S-substituted amorphous HfO2 (0.8 O/nm² replaced, initially bare surface), 1.20 nm² cell by r²SCAN+rVV10 (remark: one patch of a glass that a learned potential made) → vacuum-referenced VBM of the slab's upper half -6.91 eV, LUMO energy of the top half of the slab with respect to the vacuum level -2.83 eV
initially clean rutile TiO2(110) with 1.7 adsorbed HBr molecules per nm², 1.15 nm² cell by HSE06//r²SCAN+rVV10 (remark: sensitive to the slab's thickness) → vacuum-referenced VBM of the slab's upper half -8.27 eV, LUMO energy of the top half of the slab with respect to the vacuum level -5.05 eV
OH/H-terminated Si(100)-(2×1), one OH and one H per dimer with the OH all on one side of the row, with 1.7 OH per nm² replaced by F, 1.18 nm² cell by HSE06//r²SCAN+rVV10 (remark: r2SCAN+rVV10 missed its lab check on level shifts) → vacuum-referenced VBM of the slab's upper half -5.68 eV, LUMO energy of the top half of the slab with respect to the vacuum level -3.91 eV
4H-SiC(0001), with one H on each top Si atom, 0.98 nm² cell by HSE06//r²SCAN+rVV10 (remark: on the hexagonally stacked one of this polytype's two terraces) → vacuum-referenced VBM of the slab's upper half -6.76 eV, LUMO energy of the top half of the slab with respect to the vacuum level -3.08 eV
initially clean AlN(10-10) after adsorption of 19.4 H atoms per nm², 0.93 nm² cell by HSE06//r²SCAN+rVV10 (remark: a rebuilt layer, which a real surface needn't reach) → vacuum-referenced VBM of the slab's upper half -7.49 eV
originally adsorbate-free (111) facet of bixbyite In2O3 after an uptake of 3.4 HF per nm², 1.78 nm² cell by r²SCAN+rVV10 (remark: a rebuilt layer, which a real surface needn't reach) → vacuum-referenced VBM of the slab's upper half -6.91 eV, LUMO energy of the top half of the slab with respect to the vacuum level -5.02 eV
Si0.5Ge0.5(100)-(2×1), one H on each dimer atom, with 0.8 H nm⁻² subsequently substituted by I, 1.23 nm² cell by HSE06//r²SCAN+rVV10 (remark: one random arrangement of the alloy; r2SCAN+rVV10 missed its lab check on level shifts) → vacuum-referenced VBM of the slab's upper half -5.55 eV, LUMO energy of the top half of the slab with respect to the vacuum level -3.72 eV
initially bare GaN(10-10) surface at HF coverage of 2.0 nm⁻², 0.99 nm² cell by HSE06//r²SCAN+rVV10 → vacuum-referenced VBM of the slab's upper half -7.19 eV, LUMO energy of the top half of the slab with respect to the vacuum level -4.20 eV
Cl-adsorbed β-Si3N4(10-10) (4.5 atoms/nm² added to the pristine surface), 1.32 nm² cell by r²SCAN+rVV10 (remark: a rebuilt layer, which a real surface needn't reach) → vacuum-referenced VBM of the slab's upper half -6.58 eV, LUMO energy of the top half of the slab with respect to the vacuum level -3.60 eV
HBr adsorbed on clean Ge(100)-p(2×2) with tilted dimers, 0.8 molecules nm⁻², 1.28 nm² cell by HSE06//r²SCAN+rVV10 (remark: r2SCAN+rVV10 missed its lab check on level shifts) → vacuum-referenced VBM of the slab's upper half -5.36 eV, LUMO energy of the top half of the slab with respect to the vacuum level -4.53 eV
α-cristobalite SiO2(101) with 4.9 F per nm², after replacing 1.8 O per nm² by 2 F each, 1.63 nm² cell by HSE06//r²SCAN+rVV10 → vacuum-referenced VBM of the slab's upper half -10.44 eV, LUMO energy of the top half of the slab with respect to the vacuum level -2.09 eV
initially bare MgO(100), after adsorbing 8.5 HF per nm², 1.41 nm² cell by HSE06//r²SCAN+rVV10 (remark: a rebuilt layer, which a real surface needn't reach) → vacuum-referenced VBM of the slab's upper half -6.38 eV, LUMO energy of the top half of the slab with respect to the vacuum level -0.93 eV
initially bare InP(110), after adsorbing 12.2 F per nm², 1.47 nm² cell by r²SCAN+rVV10 (remark: a rebuilt layer, which a real surface needn't reach; this method missed its lab check on level shifts) → vacuum-referenced VBM of the slab's upper half -6.52 eV, LUMO energy of the top half of the slab with respect to the vacuum level -4.90 eV
bixbyite-type Y2O3(111) prehydroxylated with 3.1 OH/nm² in bridge sites, after uptake of 3.1 HF/nm², 1.94 nm² cell by HSE06//r²SCAN+rVV10 (remark: a rebuilt layer, which a real surface needn't reach) → vacuum-referenced VBM of the slab's upper half -5.87 eV, LUMO energy of the top half of the slab with respect to the vacuum level -1.01 eV
hydroxylated β-Ga2O3(010) (initially 5.8 terminal and 5.8 bridging OH/nm²) with 5.8 OH/nm² replaced by Cl, 1.37 nm² cell by HSE06//r²SCAN+rVV10 → vacuum-referenced VBM of the slab's upper half -8.54 eV, LUMO energy of the top half of the slab with respect to the vacuum level -4.40 eV
initially clean α-Al2O3(0001) surface with 5.1 O atoms per nm² each replaced by 2 F, 1.37 nm² cell by HSE06//r²SCAN+rVV10 → vacuum-referenced VBM of the slab's upper half -9.15 eV, LUMO energy of the top half of the slab with respect to the vacuum level -2.01 eV